crystal  space group  case  functional  remark  result
MnCo$_2$Al  -  thin film exposing the (110) face, thickness ~10 Å, Si replacing the outermost Al atoms  hybrid DFT (HSE06)  -  N(E) within ~0.2 eV of E$_F$ 0.357 states/eV per atom; spin polarization near the Fermi level -2.25 %; max. atomic spin moment m$_s$ 3.935 μB
YRh2Sn  I4/mmm  (100) surface, 6.7 Å film  r2SCAN+SOC  doubtful  N(E) within ~0.2 eV of E$_F$ 0.612 states/eV per atom
La3GaO  P4/mmm  -  DFT-PBEsol  -  N(E) within ~0.2 eV of E$_F$ 0.880 states/eV per atom; shear modulus (VRH average) 21.71 GPa; VRH-averaged elastic modulus E 58.05 GPa; elastic constant C$_{11}$ 83.53 GPa; elastic constant C$_{12}$ 66.22 GPa; elastic constant C$_{13}$ 51.52 GPa
NbGeAs  P4/nmm  (100) surface, 10.7 Å film  DFT (LDA)  -  N(E) within ~0.2 eV of E$_F$ 0.570 states/eV per atom
CoGaGe  F-43m  -  WC  -  N(E) within ~0.2 eV of E$_F$ 0.650 states/eV per atom; avg. Fermi velocity v$_F$ 5.879 10⁵ m/s
CoCu$_2$Al$_4$  -  thin film exposing the (100) face, thickness t ≈ 12 Å (ordered-cell indices), Mg substitution at the outermost Al sites  hybrid DFT (HSE06)  -  N(E) within ~0.2 eV of E$_F$ 0.355 states/eV per atom
Pd$_2$Te$_3$  #166  -  optB88-vdW  -  N(E) within ~0.2 eV of E$_F$ 0.400 states/eV per atom
SrCa$_2$Zn$_3$ (110)  #123  5.2 Å thick film  BLYP  -  N(E) within ~0.2 eV of E$_F$ 0.583 states/eV per atom